Computed values

Q: What does scalar-relativistic r²SCAN give for the fluorine–nickel neutral-atom pair in isolation (lowest state found, referenced to the free atoms) (remark: not checked against measurements)?
A: The E_int at R = 0.125 Å is 12017.7 eV, the E_int at R = 0.15 Å is 8657.5 eV, the E_int at R = 0.2 Å is 4903.0 eV, the E_int at R = 0.25 Å is 3055.5 eV, the E_int at R = 0.3 Å is 2050.8 eV and the E_int at R = 0.35 Å is 1417.6 eV.

Task: estimate the scalar-relativistic LDA result for the nitrogen–chromium neutral-atom pair in isolation (lowest state found, referenced to the free atoms) (remark: not checked against measurements).
Answer: E_int at R = 0.8 Å 54.58 eV, E_int at R = 0.9 Å 27.66 eV, E_int at R = 1 Å 12.74 eV, E_int at R = 1.1 Å 4.069 eV, E_int at R = 1.2 Å -1.036 eV and E_int at R = 1.3 Å -3.886 eV

Task: estimate the scalar-relativistic PBE0 result for the gallium–rhenium neutral-atom pair in isolation (lowest state found, referenced to the free atoms) (remark: not checked against measurements).
Answer: E_int at R = 0.35 Å 8072.0 eV, E_int at R = 0.4 Å 5465.9 eV, E_int at R = 0.45 Å 3835.6 eV, E_int at R = 0.5 Å 2757.6 eV, E_int at R = 0.6 Å 1457.0 eV and E_int at R = 0.7 Å 793.9 eV

Task: estimate the scalar-relativistic MP2 result for the boron–lutetium neutral-atom pair in isolation (lowest state found, referenced to the free atoms) (remark: not checked against measurements).
Answer: E_int at R = 0.5 Å 552.0 eV, E_int at R = 0.6 Å 308.9 eV, E_int at R = 0.7 Å 181.6 eV, E_int at R = 0.8 Å 108.0 eV, E_int at R = 0.9 Å 64.13 eV and E_int at R = 1 Å 38.21 eV

Task: estimate the scalar-relativistic MP2 result for an isolated pair of neutral Ba and Tl atoms (lowest electronic state found, relative to the separate atoms) (remark: not checked against measurements).
Answer: E_int at R = 0.45 Å 6630.8 eV, E_int at R = 0.5 Å 4823.3 eV, E_int at R = 0.6 Å 2687.0 eV, E_int at R = 0.7 Å 1564.3 eV, E_int at R = 0.8 Å 959.6 eV and E_int at R = 0.9 Å 603.2 eV

Task: estimate the scalar-relativistic ωB97M-V result for the oxygen–fluorine neutral-atom pair in isolation (lowest state found, referenced to the free atoms) (remark: not checked against measurements; the basis may hold a barely bound electron too tightly).
Answer: E_int at R = 0.7 Å 48.01 eV

Task: estimate the scalar-relativistic MP2 result for the niobium–indium neutral-atom pair in isolation (lowest state found, referenced to the free atoms) (remark: not checked against measurements; less sure, as one determinant describes the pair poorly).
Answer: E_int at R = 1.8 Å 8.803 eV

Task: estimate the scalar-relativistic LDA result for the chlorine–gold neutral-atom pair in isolation (lowest state found, referenced to the free atoms) (remark: not checked against measurements).
Answer: E_int at R = 0.3 Å 7806.1 eV, E_int at R = 0.35 Å 5247.0 eV, E_int at R = 0.4 Å 3637.6 eV, E_int at R = 0.45 Å 2573.9 eV, E_int at R = 0.5 Å 1862.8 eV and E_int at R = 0.6 Å 1042.0 eV

Task: estimate the scalar-relativistic r²SCAN result for an isolated pair of neutral Ca and Fe atoms (lowest electronic state found, relative to the separate atoms) (remark: not checked against measurements).
Answer: E_int at R = 0.2 Å 9802.8 eV, E_int at R = 0.25 Å 6094.6 eV, E_int at R = 0.3 Å 3928.3 eV, E_int at R = 0.35 Å 2627.6 eV, E_int at R = 0.4 Å 1831.2 eV and E_int at R = 0.45 Å 1327.5 eV

Task: estimate the scalar-relativistic PBE0 result for the beryllium–scandium neutral-atom pair in isolation (lowest state found, referenced to the free atoms) (remark: not checked against measurements).
Answer: E_int at R = 0.07 Å 10723.1 eV, E_int at R = 0.1 Å 6350.9 eV, E_int at R = 0.125 Å 4478.3 eV, E_int at R = 0.15 Å 3325.4 eV, E_int at R = 0.2 Å 2010.8 eV and E_int at R = 0.25 Å 1294.1 eV

Task: estimate the scalar-relativistic Hartree-Fock result for an isolated pair of neutral Cr and Xe atoms (lowest electronic state found, relative to the separate atoms) (remark: not checked against measurements).
Answer: E_int at R = 0.7 Å 664.4 eV, E_int at R = 0.8 Å 422.9 eV, E_int at R = 0.9 Å 280.4 eV, E_int at R = 1 Å 187.4 eV, E_int at R = 1.1 Å 125.5 eV and E_int at R = 1.2 Å 85.52 eV

Q: What does scalar-relativistic ωB97M-V give for the cadmium–indium neutral-atom pair in isolation (lowest state found, referenced to the free atoms) (remark: not checked against measurements)?
A: The E_int at R = 1.4 Å is 50.06 eV, the E_int at R = 1.5 Å is 33.12 eV, the E_int at R = 1.6 Å is 21.95 eV, the E_int at R = 1.8 Å is 9.709 eV, the E_int at R = 2 Å is 4.254 eV and the E_int at R = 2.2 Å is 1.750 eV.

Task: estimate the scalar-relativistic PBE0 result for the ruthenium–bismuth neutral-atom pair in isolation (lowest state found, referenced to the free atoms) (remark: not checked against measurements; lacks spin-orbit coupling, which matters here).
Answer: E_int at R = 1.2 Å 133.3 eV, E_int at R = 1.3 Å 88.01 eV, E_int at R = 1.4 Å 57.53 eV, E_int at R = 1.5 Å 36.97 eV, E_int at R = 1.6 Å 23.37 eV and E_int at R = 1.8 Å 8.224 eV

Q: What does scalar-relativistic Hartree-Fock give for the hydrogen–ruthenium neutral-atom pair in isolation (lowest state found, referenced to the free atoms) (remark: not checked against measurements)?
A: The E_int at R = 0.6 Å is 60.46 eV, the E_int at R = 0.7 Å is 34.26 eV, the E_int at R = 0.8 Å is 19.77 eV, the E_int at R = 0.9 Å is 11.38 eV, the E_int at R = 1 Å is 6.334 eV and the E_int at R = 1.1 Å is 3.222 eV.

Task: estimate the scalar-relativistic CCSD(T) result for the bromine–strontium neutral-atom pair in isolation (lowest state found, referenced to the free atoms) (remark: not checked against measurements).
Answer: E_int at R = 0.8 Å 413.5 eV, E_int at R = 0.9 Å 271.6 eV, E_int at R = 1 Å 183.1 eV, E_int at R = 1.1 Å 124.7 eV, E_int at R = 1.2 Å 86.03 eV and E_int at R = 1.3 Å 60.12 eV

Q: What does scalar-relativistic Hartree-Fock give for the nitrogen–nickel neutral-atom pair in isolation (lowest state found, referenced to the free atoms) (remark: not checked against measurements)?
A: The E_int at R = 0.125 Å is 9506.5 eV, the E_int at R = 0.15 Å is 6880.1 eV, the E_int at R = 0.2 Å is 3899.1 eV, the E_int at R = 0.25 Å is 2402.7 eV, the E_int at R = 0.3 Å is 1588.8 eV and the E_int at R = 0.35 Å is 1107.2 eV.

Task: estimate the scalar-relativistic r²SCAN result for the rubidium–tantalum neutral-atom pair in isolation (lowest state found, referenced to the free atoms) (remark: not checked against measurements; lacks spin-orbit coupling, which matters here).
Answer: E_int at R = 1.1 Å 145.1 eV, E_int at R = 1.2 Å 95.98 eV, E_int at R = 1.3 Å 64.27 eV, E_int at R = 1.4 Å 42.99 eV, E_int at R = 1.5 Å 28.85 eV and E_int at R = 1.6 Å 19.36 eV

Task: estimate the scalar-relativistic ωB97M-V result for the lanthanum–iridium neutral-atom pair in isolation (lowest state found, referenced to the free atoms) (remark: not checked against measurements).
Answer: E_int at R = 0.4 Å 9053.5 eV, E_int at R = 0.45 Å 6310.4 eV, E_int at R = 0.5 Å 4549.0 eV, E_int at R = 0.6 Å 2507.1 eV, E_int at R = 0.7 Å 1433.3 eV and E_int at R = 0.8 Å 855.2 eV

Task: estimate the scalar-relativistic ωB97M-V result for an isolated pair of neutral Ca and Ir atoms (lowest electronic state found, relative to the separate atoms) (remark: not checked against measurements; lacks spin-orbit coupling, which matters here).
Answer: E_int at R = 1 Å 139.0 eV, E_int at R = 1.1 Å 85.55 eV, E_int at R = 1.2 Å 52.39 eV, E_int at R = 1.3 Å 31.39 eV, E_int at R = 1.4 Å 18.11 eV and E_int at R = 1.5 Å 9.865 eV

Q: What does scalar-relativistic PBE0 give for the fluorine–molybdenum neutral-atom pair in isolation (lowest state found, referenced to the free atoms) (remark: not checked against measurements)?
A: The E_int at R = 1.1 Å is 26.70 eV, the E_int at R = 1.2 Å is 14.79 eV, the E_int at R = 1.3 Å is 7.382 eV, the E_int at R = 1.4 Å is 2.399 eV, the E_int at R = 1.5 Å is -1.034 eV and the E_int at R = 1.6 Å is -3.048 eV.

Task: estimate the scalar-relativistic r²SCAN result for the scandium–rubidium neutral-atom pair in isolation (lowest state found, referenced to the free atoms) (remark: not checked against measurements).
Answer: E_int at R = 0.25 Å 8356.7 eV, E_int at R = 0.3 Å 5481.1 eV, E_int at R = 0.35 Å 3816.1 eV, E_int at R = 0.4 Å 2657.3 eV, E_int at R = 0.45 Å 1874.3 eV and E_int at R = 0.5 Å 1365.5 eV

Task: estimate the scalar-relativistic LDA result for the germanium–selenium neutral-atom pair in isolation (lowest state found, referenced to the free atoms) (remark: not checked against measurements).
Answer: E_int at R = 0.25 Å 10988.2 eV, E_int at R = 0.3 Å 7157.6 eV, E_int at R = 0.35 Å 4741.7 eV, E_int at R = 0.4 Å 3294.5 eV, E_int at R = 0.45 Å 2360.8 eV and E_int at R = 0.5 Å 1715.1 eV

Q: What does scalar-relativistic Hartree-Fock give for the lithium–potassium neutral-atom pair in isolation (lowest state found, referenced to the free atoms) (remark: not checked against measurements)?
A: The E_int at R = 1.2 Å is 13.91 eV, the E_int at R = 1.3 Å is 9.983 eV, the E_int at R = 1.4 Å is 7.328 eV, the E_int at R = 1.5 Å is 5.536 eV, the E_int at R = 1.6 Å is 4.308 eV and the E_int at R = 1.8 Å is 2.816 eV.

Task: estimate the scalar-relativistic Hartree-Fock result for the lithium–osmium neutral-atom pair in isolation (lowest state found, referenced to the free atoms) (remark: not checked against measurements; lacks spin-orbit coupling, which matters here).
Answer: E_int at R = 0.7 Å 125.1 eV, E_int at R = 0.8 Å 76.60 eV, E_int at R = 0.9 Å 47.67 eV, E_int at R = 1 Å 30.25 eV, E_int at R = 1.1 Å 19.83 eV and E_int at R = 1.2 Å 13.31 eV

Q: What does scalar-relativistic ωB97M-V give for the hafnium–tantalum neutral-atom pair in isolation (lowest state found, referenced to the free atoms) (remark: not checked against measurements)?
A: The E_int at R = 0.4 Å is 9983.5 eV, the E_int at R = 0.45 Å is 6949.0 eV, the E_int at R = 0.5 Å is 4897.8 eV, the E_int at R = 0.6 Å is 2497.4 eV, the E_int at R = 0.7 Å is 1332.0 eV and the E_int at R = 0.8 Å is 749.7 eV.

Task: estimate the scalar-relativistic CCSD(T) result for the nickel–selenium neutral-atom pair in isolation (lowest state found, referenced to the free atoms) (remark: not checked against measurements; less sure, as one determinant describes the pair poorly).
Answer: E_int at R = 1.8 Å -1.845 eV and E_int at R = 2 Å -2.957 eV

Q: What does scalar-relativistic PBE0 give for the fluorine–xenon neutral-atom pair in isolation (lowest state found, referenced to the free atoms) (remark: not checked against measurements)?
A: The E_int at R = 0.5 Å is 949.9 eV, the E_int at R = 0.6 Å is 545.5 eV, the E_int at R = 0.7 Å is 335.1 eV, the E_int at R = 0.8 Å is 211.3 eV, the E_int at R = 0.9 Å is 130.8 eV and the E_int at R = 1 Å is 79.68 eV.

Task: estimate the scalar-relativistic CCSD(T) result for the lithium–arsenic neutral-atom pair in isolation (lowest state found, referenced to the free atoms) (remark: not checked against measurements).
Answer: E_int at R = 0.1 Å 6987.4 eV, E_int at R = 0.125 Å 4861.4 eV, E_int at R = 0.15 Å 3528.1 eV, E_int at R = 0.2 Å 2008.3 eV, E_int at R = 0.25 Å 1238.7 eV and E_int at R = 0.3 Å 818.7 eV

Task: estimate the scalar-relativistic r²SCAN result for an isolated pair of neutral Cr and W atoms (lowest electronic state found, relative to the separate atoms) (remark: not checked against measurements; lacks spin-orbit coupling, which matters here).
Answer: E_int at R = 1.6 Å 0.892 eV, E_int at R = 1.8 Å -1.328 eV and E_int at R = 2 Å -1.772 eV

Task: estimate the scalar-relativistic PBE0 result for the copper–tantalum neutral-atom pair in isolation (lowest state found, referenced to the free atoms) (remark: not checked against measurements).
Answer: E_int at R = 0.8 Å 407.6 eV and E_int at R = 0.9 Å 238.2 eV

Q: What does scalar-relativistic r²SCAN give for the ruthenium–mercury neutral-atom pair in isolation (lowest state found, referenced to the free atoms) (remark: not checked against measurements)?
A: The E_int at R = 0.4 Å is 7947.9 eV, the E_int at R = 0.45 Å is 5532.3 eV, the E_int at R = 0.5 Å is 3956.0 eV, the E_int at R = 0.6 Å is 2175.9 eV, the E_int at R = 0.7 Å is 1259.6 eV and the E_int at R = 0.8 Å is 740.8 eV.

Q: What does scalar-relativistic r²SCAN give for the iodine–osmium neutral-atom pair in isolation (lowest state found, referenced to the free atoms) (remark: not checked against measurements)?
A: The E_int at R = 0.9 Å is 504.3 eV, the E_int at R = 1 Å is 320.8 eV and the E_int at R = 1.1 Å is 206.7 eV.